## In2B2As3Sb [Fmm2]
HSE06 results
calculated E_g: 0.0 eV

## ZrRuCoGa [F-43m]
HSE06 results
remark: doubtful
calculated E_g: 0.3 eV

## MgCd2Zn3S6 [P3m1], (11-20) biaxial strain, ε = +2%
r2SCAN results
calculated E_g: 1.8 eV

## V2MoTe6 [C2/m], uniaxially strained by +1.5% along [100]
optB86b-vdW results
calculated E_g: 0.0 eV

## SbInPAs [R3m], at 1 GPa
SCAN results
calculated E_g: 0.0 eV

## TiSn2SSe5 [P3m1], on the lattice of HfSn2SSe5
evGW0@r2SCAN results
calculated E_g: 1.2 eV

## Sc4Te3S4 [C2/m]
PBEsol results
calculated E_g: 0.8 eV

## In4Ga3P5Bi2 [R3m]
PBEsol results
calculated E_g: 0.0 eV

## Si3Ge5O16 [P1], at 1.5 GPa
HSE06 results
calculated E_g: 6.0 eV

## SnHfS3Te [P3m1]
rev-vdW-DF2 results
calculated E_g: 0.0 eV

## AlGaP2Te4Se4 [P1], +1% uniaxial strain along [100]
HSE06 results
calculated E_g: 1.5 eV

## NaNbO3 [Pm-3m]
SCAN0 results
calculated E_g: 4.1 eV
experiment: band gap 3.29 eV (cubic perovskite)

## BaAl2Hf2O8 [P-3], keeping the BaAl2Ti2O8 lattice
HSE06 results
calculated E_g: 5.9 eV

## YGaI [P-3m1]
rev-vdW-DF2 results
calculated E_g: 0.0 eV

## TiCl2 [Fmm2]
HSE06+D3 results
calculated E_g: 1.3 eV

## Na3SiH7 [P4/mbm]
HSE06@PBE results
calculated E_g: 3.3 eV

## Ru6Cu2IrCo6 [Cm], uniaxial [001] strain of +1.6%, laterally clamped
HSE06 results
remark: not the ground state
calculated E_g: 0.0 eV

## Mg2Cd3SeSTe3 [C2221]
HSE06 results
calculated E_g: 2.0 eV

## HfNi2As2 [I4/mmm]
LDA results
calculated E_g: 0.0 eV

## ordered Ga0.625Al0.375As [R3m], R3m site ordering, fraction of unlike pairs = 38%
HSE06 results
remark: doubtful: the cell may not be fully relaxed
calculated E_g: 1.6 eV

## Ti2WMoCo8 [P3m1], external pressure of 6 GPa
PBEsol+DMFT results
calculated E_g: 0.0 eV

## Cs2MoF5 [P4/mmm]
CAM-B3LYP results
calculated E_g: 7.0 eV

## Ba2SnTe3 [C2/c], +0.75% biaxial strain in the (001) plane
B1WC results
calculated E_g: 2.5 eV

## CaTiPb2O6 [P4mm], (001) biaxial strain, ε = +0.75%
HSE06 results
calculated E_g: 1.7 eV